Simulation summary

Calculations on a bilayer of WSiGeN4 (N-Si-N-W-N-Ge-N from the bottom) on WSi2N4 in AbBcBbA CaAbAaC stacking (sites lettered from the bottom, anions in capitals, strained to a common lattice) with r2SCAN+rVV10 (remark: not checked against measurements) yield an E_rel vs. AbBcBbA BcCaCcB stacking of 0.03 meV per unit cell, a spacing of the atomic planes bounding the van der Waals gap of 3.000 angstrom, an electrostatic potential difference (vacuum above minus vacuum below) of -698.0 mV, an ω_shear (rigid layers) of 15.3 cm-1, a rigid-layer compressional mode frequency of 27.2 cm-1 and a transferred electron density Δn (bottom layer → top layer) of 2.91 ×10¹² cm⁻².
Calculations on Arᵢ in palladium (space group Fm-3m, No. 225) (energetically most favorable site, chemical potential taken from gaseous Ar) with RPBE on rescaled r2SCAN geometries (remark: not checked against measurements; run without spin, though r2SCAN would give the crystal moments; the small cell strains the interstitial, raising its energy) yield a solution energy E_sol excluding zero-point energy of 8.20 eV and a solution energy E_sol with r²SCAN ZPE of 8.23 eV.
With r2SCAN+rVV10, we obtain for zinc-blende-type GaN alloyed with Li and Si at cation fractions of 2.08% and 4.17%, respectively (stress-free, Ga₄₅Si₂LiN₄₈ SQS supercell, one configuration) (remark: not checked against measurements) a lattice constant a of 4.476 angstrom.
Calculations on the reaction SiH3(NiPr2) → SiH3* + NiPr2* (dissociative adsorption) on bare ZrO₂(-111) in the monoclinic phase (simulation box cross-sectional area: 1.33 nm2) with r2SCAN+rVV10 (remark: charges from the smooth valence density) yield a Bader atomic charge on the reacting Zr centre at the saddle point of 2.65 e, a Bader atomic charge on the reacting O centre at the saddle point of -1.51 e, a Bader atomic charge on the reacting Si centre at the saddle point of 2.78 e and a Bader atomic charge on the reacting N centre at the saddle point of -1.22 e.
Calculations on In₂S₃ bilayer (α-In₂Se₃ type) with the upper layer fourfold side down on the lower layer fourfold side up, sliding from AcBbA BcCaB to AcBbA CaAbC (with -2% biaxial strain applied, stacking notation starts at the bottom, capitals mark anions) with LDA (remark: the same calculation in r2SCAN+rVV10 missed its lab check; a layer's own planes slip at some shifts, so it may keep its form only by symmetry) yield a domain wall (DW) width (shear type, Frenkel-Kontorova estimate) of 3.66 nm.
Calculations on the recoil ejection of O from the surface of O-modified Ge(100) (3.1 O atoms/nm² added to the clean p(2×2) buckled-dimer surface) (O recoil perpendicular to and away from the surface, site 0.13 Å below the outermost atom, 2 O–Ge surface bonds, cell area 1.28 nm², 0 K) with r2SCAN molecular dynamics (remark: this method missed its lab check on differences between elements' cohesive energies) yield a recoil energy threshold of 7.76 eV and a threshold recoil energy divided by the unrelaxed removal energy of 1.13.
With PBEsol ΔSCF on r2SCAN+rVV10 geometries, we obtain for a surface O atom (bonded to H and 3 Zn; donating an H bond to S; 0.1 Å below the adsorbate-free surface's top heavy atom) beside reacted EtSH (split into C2H5S (on Zn) and H (on O)) on pristine (10-10)-oriented slab of wurtzite-phase ZnO (θ = 0.75 nm⁻²) (remark: its lab check passed, but had no case like this; other products may be lower) a BE(O 1s) relative to E_vac of the surface prior to adsorption (single-line experimental calibration) of 536.97 eV and an O 1s chemical shift referenced to the substrate's own O 1s line of 1.36 eV.
Calculations on the Ta-F pair (Ta on Cu's site and F on Cu's site) in Cu (space group Fm-3m) (108-site supercell, 4.44 Å apart, on lattice sites 4.37 Å apart, sharing 1 host neighbour) with r2SCAN yield an excess relaxation volume of the pair over the two separated defects combined of 0.0 Å3, a largest displacement among the host lattice atoms of 0.07 angstrom, a Bader charge on Ta of 1.17 e, a shortest Ta-Cu interatomic distance of 2.57 angstrom, a distance of the tantalum atom from its nominal lattice position of 0.01 angstrom and a Bader charge on F of -0.75 e.